Calculated properties

When orthorhombic SrZnO2 (strontium zinc oxide) in Pnma, orthorhombic is calculated with r2SCAN, without spin-orbit coupling, at 300 K, the density-of-states mass of the electrons is 0.34 mₑ and the density-of-states mass of the holes is 6.96 mₑ.

When tetragonal Cs4AuI3 (cesium gold iodide) in P4/mmm, tetragonal is calculated with r2SCAN+rVV10, the density-of-states mass of the electrons is 0.43 mₑ, the density-of-states mass of the holes is 2.72 mₑ, the electrons' least distance to the next band, among the states near their edge is 0.94 eV, the electron mass in the lightest direction is 0.24 mₑ, the electron mass in the heaviest direction is 0.60 mₑ and the distance from the electrons' edge to the other spin's is 0.00 eV.

We ran r2SCAN+rVV10 on trigonal CaLiTeI in P-3m1, trigonal and found that its density-of-states mass of the electrons is 2.80 mₑ, its density-of-states mass of the holes is 2.35 mₑ, its electrons' least distance to the next band, among the states near their edge is 0.06 eV, its electron mass in the lightest direction is 0.47 mₑ, its electron mass in the heaviest direction is 23.68 mₑ and its distance from the electrons' edge to the other spin's is 0.00 eV.

When trigonal GeSe2O8 in P-3, trigonal is calculated with r2SCAN+rVV10, the density-of-states mass of the electrons is 0.52 mₑ, the density-of-states mass of the holes is 7.07 mₑ, the electrons' least distance to the next band, among the states near their edge is 1.76 eV, the electron mass in the lightest direction is 0.53 mₑ, the electron mass in the heaviest direction is 0.53 mₑ and the distance from the electrons' edge to the other spin's is 0.00 eV.

When orthorhombic Li2GeSe3 in Cmc21, orthorhombic is calculated with r2SCAN+rVV10, without spin-orbit coupling, at 300 K, the density-of-states mass of the electrons is 1.66 mₑ and the density-of-states mass of the holes is 1.33 mₑ.

When perovskite GaYO3 is calculated with DFT (r2SCAN), the density-of-states mass of the electrons is 0.48 mₑ, the density-of-states mass of the holes is 4.76 mₑ, the electrons' least distance to the next band, among the states near their edge is 1.67 eV, the electron mass in the lightest direction is 0.42 mₑ, the electron mass in the heaviest direction is 0.53 mₑ and the distance from the electrons' edge to the other spin's is 0.00 eV.

We ran DFT (r2SCAN) on MgSnF6 in R-3 and found that its density-of-states mass of the electrons is 0.69 mₑ, its density-of-states mass of the holes is 22.69 mₑ, its electron mass in the lightest direction is 0.66 mₑ, its electron mass in the heaviest direction is 0.72 mₑ, its distance from the electrons' edge to the other spin's is 0.00 eV and its holes' least distance to the next band, among the states near their edge is 0.00 eV.

When cubic Mg15ZnS16 (magnesium zinc sulfide) in Im-3m, cubic is calculated with DFT (r2SCAN), the density-of-states mass of the electrons is 0.35 mₑ, the density-of-states mass of the holes is 5.78 mₑ, the electrons' least distance to the next band, among the states near their edge is 0.82 eV, the electron mass in the lightest direction is 0.35 mₑ, the electron mass in the heaviest direction is 0.35 mₑ and the distance from the electrons' edge to the other spin's is 0.00 eV.

We ran DFT (r2SCAN) on orthorhombic Li2SiSe2S in Cmc21, orthorhombic and found that its density-of-states mass of the electrons is 1.53 mₑ, its density-of-states mass of the holes is 2.02 mₑ, its electrons' least distance to the next band, among the states near their edge is 0.22 eV, its electron mass in the lightest direction is 0.52 mₑ, its electron mass in the heaviest direction is 0.81 mₑ and its distance from the electrons' edge to the other spin's is 0.00 eV.

When monoclinic Al2Se3 (aluminum selenide) in Cc, monoclinic is calculated with r2SCAN, without spin-orbit coupling, at 300 K, the density-of-states mass of the electrons is 0.25 mₑ and the density-of-states mass of the holes is 3.04 mₑ.

We ran r2SCAN, without spin-orbit coupling, at 300 K on orthorhombic MoWAs4Te4 in Pmma, orthorhombic and found that its density-of-states mass of the electrons is 1.67 mₑ and its density-of-states mass of the holes is 1.45 mₑ.

When tetragonal LiGaS2 (lithium gallium sulfide) in I-42d, tetragonal is calculated with DFT (r2SCAN), the density-of-states mass of the electrons is 0.39 mₑ, the density-of-states mass of the holes is 0.95 mₑ, the electrons' least distance to the next band, among the states near their edge is 0.27 eV, the electron mass in the lightest direction is 0.40 mₑ, the electron mass in the heaviest direction is 0.41 mₑ and the distance from the electrons' edge to the other spin's is 0.00 eV.

When YAgScGaO5 in P31m is calculated with DFT (r2SCAN), the density-of-states mass of the electrons is 0.50 mₑ, the density-of-states mass of the holes is 12.95 mₑ, the electrons' least distance to the next band, among the states near their edge is 1.06 eV, the electron mass in the lightest direction is 0.39 mₑ, the electron mass in the heaviest direction is 0.58 mₑ and the distance from the electrons' edge to the other spin's is 0.00 eV.

When tetragonal AlBeZnLiS4 in I-4, tetragonal is calculated with DFT (r2SCAN), the density-of-states mass of the electrons is 0.43 mₑ, the density-of-states mass of the holes is 1.62 mₑ, the electrons' least distance to the next band, among the states near their edge is 0.33 eV, the electron mass in the lightest direction is 0.35 mₑ, the electron mass in the heaviest direction is 0.66 mₑ and the distance from the electrons' edge to the other spin's is 0.00 eV.

We ran r2SCAN+rVV10 on rhombohedral WBa6H6O6 in R-3, rhombohedral and found that its density-of-states mass of the electrons is 1.49 mₑ, its density-of-states mass of the holes is 0.85 mₑ, its electrons' least distance to the next band, among the states near their edge is 0.64 eV, its electron mass in the lightest direction is 0.73 mₑ, its electron mass in the heaviest direction is 0.76 mₑ and its distance from the electrons' edge to the other spin's is 0.00 eV.

When cubic Cs2Ge2Se5 in P-43m, cubic is calculated with r2SCAN+rVV10, without spin-orbit coupling, at 300 K, the density-of-states mass of the electrons is 0.62 mₑ and the density-of-states mass of the holes is 16.28 mₑ.

When Pb4Al2O7 in P-3 is calculated with DFT (r2SCAN), the density-of-states mass of the electrons is 0.63 mₑ, the density-of-states mass of the holes is 0.53 mₑ, the mean hole mass in r2SCAN is 0.54 mₑ, the electrons' least distance to the next band, among the states near their edge is 1.65 eV, the electron mass in the lightest direction is 0.35 mₑ and the electron mass in the heaviest direction is 0.53 mₑ.

When orthorhombic BeSiN2 in P212121, orthorhombic is calculated with a calculation of effective masses (r2SCAN on HSE06's structure, without spin-orbit coupling), the density-of-states mass of the electrons is 0.92 mₑ, the density-of-states mass of the holes is 4.19 mₑ, the mean hole mass is 2.07 mₑ, the electrons' least distance to the next band, among the states near their edge is 0.14 eV, the electron mass in the lightest direction is 0.45 mₑ and the electron mass in the heaviest direction is 0.80 mₑ.

In experiments on SiC (P63mc), the hole mass is 1 m_e (6H, p-type, Hall measurements) and the electron mass is 0.69 m_e (6H). When 6H-SiC is calculated with a calculation of effective masses (r2SCAN on HSE06's structure, without spin-orbit coupling), the density-of-states mass of the electrons is 1.87 mₑ, the density-of-states mass of the holes is 2.40 mₑ, the mean hole mass is 1.20 mₑ, the electrons' least distance to the next band, among the states near their edge is 0.00 eV, the electron mass in the lightest direction is 0.36 mₑ and the electron mass in the heaviest direction is 2.03 mₑ.

When KNaAg4V2O8 in P-1 is calculated with r2SCAN+rVV10, the density-of-states mass of the electrons is 1.54 mₑ, the density-of-states mass of the holes is 3.04 mₑ, the electrons' least distance to the next band, among the states near their edge is 0.70 eV, the electron mass in the lightest direction is 0.84 mₑ, the electron mass in the heaviest direction is 2.47 mₑ and the distance from the electrons' edge to the other spin's is 0.00 eV.

We ran a calculation of effective masses (r2SCAN on HSE06's structure, without spin-orbit coupling) on monoclinic Zn3Al4O9 (zinc aluminum oxide) in C2/c, monoclinic and found that its density-of-states mass of the electrons is 0.37 mₑ, its density-of-states mass of the holes is 5.33 mₑ, its mean hole mass is 4.13 mₑ, its electrons' least distance to the next band, among the states near their edge is 0.79 eV, its electron mass in the lightest direction is 0.36 mₑ and its electron mass in the heaviest direction is 0.40 mₑ.

We ran a calculation of effective masses (r2SCAN on HSE06's structure, without spin-orbit coupling) on rhombohedral Li2GaAlO4 (lithium gallium aluminum oxide) in R-3m, rhombohedral and found that its density-of-states mass of the electrons is 0.61 mₑ, its density-of-states mass of the holes is 14.35 mₑ, its mean hole mass is 2.37 mₑ, its electrons' least distance to the next band, among the states near their edge is 1.81 eV, its electron mass in the lightest direction is 0.43 mₑ and its electron mass in the heaviest direction is 1.43 mₑ.

We ran DFT (r2SCAN) on cubic HfSrTlSbO6 in F-43m, cubic and found that its density-of-states mass of the electrons is 0.89 mₑ, its density-of-states mass of the holes is 6.45 mₑ, its electrons' least distance to the next band, among the states near their edge is 1.75 eV, its electron mass in the lightest direction is 0.44 mₑ, its electron mass in the heaviest direction is 0.44 mₑ and its distance from the electrons' edge to the other spin's is 0.00 eV.

When triclinic GeAs2O7 in P-1, triclinic is calculated with r2SCAN+rVV10, the density-of-states mass of the electrons is 0.45 mₑ, the density-of-states mass of the holes is 6.89 mₑ, the electrons' least distance to the next band, among the states near their edge is 1.97 eV, the electron mass in the lightest direction is 0.43 mₑ, the electron mass in the heaviest direction is 0.49 mₑ and the distance from the electrons' edge to the other spin's is 0.00 eV.

We ran DFT (r2SCAN) on alpha-Al2O3 in R-3c, rhombohedral and found that its density-of-states mass of the electrons is 0.40 mₑ, its density-of-states mass of the holes is 5.86 mₑ, its electrons' least distance to the next band, among the states near their edge is 2.89 eV, its electron mass in the lightest direction is 0.39 mₑ, its electron mass in the heaviest direction is 0.42 mₑ and its distance from the electrons' edge to the other spin's is 0.00 eV.

We ran r2SCAN+rVV10 on α-PbO2-type GeO2 and found that its density-of-states mass of the electrons is 0.25 mₑ, its density-of-states mass of the holes is 4.73 mₑ, its electrons' least distance to the next band, among the states near their edge is 3.80 eV, its electron mass in the lightest direction is 0.24 mₑ, its electron mass in the heaviest direction is 0.26 mₑ and its distance from the electrons' edge to the other spin's is 0.00 eV.

We ran DFT (r2SCAN) on orthorhombic ZnBe2O3 (zinc beryllium oxide) in Cmc21, orthorhombic and found that its density-of-states mass of the electrons is 0.46 mₑ, its density-of-states mass of the holes is 6.95 mₑ, its electrons' least distance to the next band, among the states near their edge is 3.53 eV, its electron mass in the lightest direction is 0.45 mₑ, its electron mass in the heaviest direction is 0.47 mₑ and its distance from the electrons' edge to the other spin's is 0.00 eV.

We ran r2SCAN+rVV10, without spin-orbit coupling, at 300 K on orthorhombic As2S9 in C2221, orthorhombic and found that its density-of-states mass of the electrons is 1.48 mₑ and its density-of-states mass of the holes is 7.69 mₑ.

We ran a calculation of effective masses (r2SCAN on HSE06's structure, without spin-orbit coupling) on Be3Ga4Si3B2N12 in Pc and found that its density-of-states mass of the electrons is 0.45 mₑ, its density-of-states mass of the holes is 2.81 mₑ, its mean hole mass is 2.10 mₑ, its electrons' least distance to the next band, among the states near their edge is 0.32 eV, its electron mass in the lightest direction is 0.43 mₑ and its electron mass in the heaviest direction is 0.48 mₑ.